Within HSE03, W₂GeC (P6₃/mmc, No. 194) is found to have a bulk modulus B_0 of 259 GPa.